Formula  System  Theory  Remark  Result
sliding α-In2Se3 vdW bilayer (outer cation planes fourfold coordinated, initial stacking AbBcA BaCcB, final stacking AbBcA CbAaC)  at -2% biaxial strain, sites lettered from the bottom, anions in capitals  r2SCAN+rVV10  not checked against measurements; a layer's own planes slip at some shifts, so it may keep its form only by symmetry; a change to the β form may be easier than sliding  sliding activation barrier E_a 18.98 meV per unit cell; interlayer sliding barrier per unit area 1.407 meV/Å²
R-stacked bilayer WSe2 sliding from the AbA BcB to the AbA CaC configuration  under a vertical pressure of 0.5 GPa, sites lettered from the bottom, anions in capitals  rev-vdW-DF2  not checked against measurements; sensitive to the choice of valence shells  sliding activation barrier E_a 19.77 meV per unit cell; interlayer sliding barrier per unit area 2.098 meV/Å²; maximum interlayer shear stress 556 MPa
bilayer of α-In2Se3-type Ga2Se3 (fourfold side up) on α-In2Se3-type Ga2Se3 (fourfold side down) sliding from AbBcA BcAaB to AbBcA CaBbC stacking  sites lettered from the bottom, anions in capitals  DFT (LDA)  not checked against measurements; a change to the β form may be easier than sliding  sliding barrier (out of AbBcA BcAaB stacking) 29.29 meV per unit cell; sliding barrier per area (out of AbBcA BcAaB stacking) 2.424 meV/Å²; sliding barrier (out of AbBcA CaBbC stacking) 10.40 meV per unit cell
antiparallel bilayer of PtS2 on GaS sliding from AbbA BaC to AbbA CbA stacking  sites lettered from the bottom, anions in capitals, strained to a common lattice  r2SCAN+rVV10  not checked against measurements  sliding barrier (out of AbbA CbA stacking) 16.15 meV per unit cell; sliding barrier per area (out of AbbA CbA stacking) 1.479 meV/Å²; sliding barrier (out of AbbA BaC stacking) 14.98 meV per unit cell
parallel HfS2 (top)/ZrS2 (bottom) bilayer along the AbC AbC → AbC BcA sliding path  sites lettered from the bottom, anions in capitals, strained to a common lattice  r2SCAN+rVV10  not checked against measurements  sliding barrier (out of AbC AbC stacking) 25.05 meV per unit cell; sliding barrier per area (out of AbC AbC stacking) 2.170 meV/Å²; sliding barrier (out of AbC BcA stacking) 4.08 meV per unit cell; peak interlayer shear stress (out of AbC AbC stacking) 426 MPa
HfS2-on-GaS bilayer (parallel, AbbA BcA → AbbA CaB sliding)  sites lettered from the bottom, anions in capitals, strained to a common lattice  r2SCAN+rVV10  not checked against measurements  sliding barrier (out of AbbA BcA stacking) 18.33 meV per unit cell; sliding barrier per area (out of AbbA BcA stacking) 1.633 meV/Å²; sliding barrier (out of AbbA CaB stacking) 7.52 meV per unit cell
antiparallel bilayer of CdI2-type ZnCl2 on H-MoTe2 sliding from AbA BaC to AbA CbA stacking  sites lettered from the bottom, anions in capitals, strained to a common lattice  r2SCAN+rVV10  not checked against measurements  sliding energy barrier from AbA BaC stacking 14.35 meV per unit cell; area-normalized sliding barrier from the AbA BaC state 1.328 meV/Å²; sliding barrier (out of AbA CbA stacking) 6.46 meV per unit cell
parallel bilayer of MgCl2 on H-MoTe2 sliding from AbA BcA to AbA CaB stacking  sites lettered from the bottom, anions in capitals, strained to a common lattice  r2SCAN+rVV10  not checked against measurements  sliding barrier (out of AbA BcA stacking) 13.24 meV per unit cell; sliding barrier per area (out of AbA BcA stacking) 1.205 meV/Å²; sliding energy barrier from AbA CaB stacking 5.97 meV per unit cell; peak interlayer shear stress (out of AbA BcA stacking) 265 MPa